* wurtzite gallium mononitride, Li_{Ga}–F_{N}, charge 0, atom: Li with 3 N at 1.96 to 1.98 Å and 1 F at 2.23 Å, part of the defect: PBEsol ΔSCF on r²SCAN geometries (remark: such values missed their lab check, which had only other elements) core-level Li 1s binding-energy shift (relative to Li on Ga's site at charge -2) 1.41 eV